DFT results

Compound; System; Method; Net spin on all the C atoms [electrons]; Net spin on all the Cl atoms [electrons]; Net spin on all the Sc atoms [electrons]; Net spin on all the Si atoms [electrons]
4H-carborundum; complex formed by a Cl atom occupying a C lattice site and a Sc atom occupying a Si lattice site, 4H polytype, charge -1, spin 1/2, on the hexagonal site of C and the quasi-cubic site of Si, about C1 symmetry; r2SCAN on HSE06 geometries; 0.27; 0.03; 0.01; 0.70